With DFT (PBEsol), we obtain for the francium thallium scandium chloride Fr$_{2}$TlScCl$_{6}$ (space group Fm$\bar{3}$m, cubic) a mean electronic relative permittivity of 3.392, a long-wavelength refractive index (mean over directions) of 1.842, a birefringence (extraordinary less ordinary index) of 0.000 and a lowest optical phonon at the zone centre (negative if imaginary) of -29.54 cm⁻¹.
Calculations on MgS$_{3}$SeZn$_{3}$ (space group Cm, monoclinic) with DFT (PBEsol) yield a mean electronic relative permittivity of 5.835 and a long-wavelength refractive index (mean over directions) of 2.416.
With DFT (LDA), we obtain for BeCd$_{3}$SeTe$_{3}$ (space group R3m, rhombohedral) (remark: doubtful) a mean electronic relative permittivity of 8.860 and a long-wavelength refractive index (mean over directions) of 2.977.
With DFT (LDA), we obtain for NaLuBi2O6 (space group R3) (remark: doubtful) a mean electronic relative permittivity of 6.676 and a long-wavelength refractive index (mean over directions) of 2.584.
Calculations on the scandium indium aluminum nitride Sc$_{2}$InAl$_{2}$N$_{5}$ (space group C2/m, monoclinic) (+1% biaxial strain in the (001) plane) with r²SCAN+D3(BJ)-ATM yield a mean electronic relative permittivity of 7.080 and a long-wavelength refractive index (mean over directions) of 2.661.
Calculations on CdS$_{3}$SeZn$_{3}$ (space group P3m1, trigonal) with HLE16 yield a mean electronic relative permittivity of 4.550 and a long-wavelength refractive index (mean over directions) of 2.133.
Calculations on GeN$_{8}$Si$_{3}$Zn$_{4}$ (space group P1, triclinic) with DFT (PBEsol) yield a mean electronic relative permittivity of 5.372 and a long-wavelength refractive index (mean over directions) of 2.318.
With r²SCAN+D3(BJ), we obtain for LiIrSe2 (space group R-3m) (on the lattice of LiIrS2) (remark: doubtful) a mean electronic relative permittivity of 12.98 and a long-wavelength refractive index (mean over directions) of 3.603.
With AK13, we obtain for AuClCs$_{3}$I$_{2}$K (space group Pm, monoclinic) a mean electronic relative permittivity of 2.493 and a long-wavelength refractive index (mean over directions) of 1.579.
With DFT (r2SCAN), we obtain for ScRhZn4 (space group F-43m) (+2.4% uniaxial strain along [001]) (remark: doubtful) a mean electronic relative permittivity of 28.09 and a long-wavelength refractive index (mean over directions) of 5.300.
With DFT (PBEsol), we obtain for rhombohedral ordered In0.2Ga0.2Al0.6N (space group R3m) (remark: doubtful) a mean electronic relative permittivity of 5.551, a mean lattice thermal conductivity at 300 K of 77.02 W/(m K), a lattice thermal conductivity across the c axis at 300 K of 101.3 W/(m K), a lattice thermal conductivity along the c axis at 300 K of 28.50 W/(m K), a mean lattice thermal conductivity at 300 K with a single isotope of each element of 79.08 W/(m K) and a long-wavelength refractive index (mean over directions) of 2.356.
Calculations on Cl$_{4}$Cs$_{2}$F$_{2}$Ge (space group I4/mmm, tetragonal) with DFT (PBEsol) yield a mean electronic relative permittivity of 2.619, a long-wavelength refractive index (mean over directions) of 1.618 and a birefringence (extraordinary less ordinary index) of -0.065.
Calculations on Ag$_{2}$GeMgTe$_{4}$ (space group I$\bar{4}$, tetragonal) with DFT (r2SCAN) (remark: doubtful) yield a mean electronic relative permittivity of 9.859 and a long-wavelength refractive index (mean over directions) of 3.140.
Calculations on AlAs$_{2}$Ga$_{3}$P$_{2}$ (space group Fmm2, orthorhombic) with r²SCAN+D3(BJ)-ATM yield a mean electronic relative permittivity of 9.588 and a long-wavelength refractive index (mean over directions) of 3.096.
With DFT (r2SCAN), we obtain for the sodium zirconium selenide Na$_{2}$ZrSe$_{3}$ (space group C2/m, monoclinic) a mean electronic relative permittivity of 6.521 and a long-wavelength refractive index (mean over directions) of 2.554.
With DFT (PBEsol), we obtain for the calcium hafnium zirconium oxide Ca$_{2}$HfZrO$_{6}$ (space group C2/m, monoclinic) a mean electronic relative permittivity of 4.542 and a long-wavelength refractive index (mean over directions) of 2.131.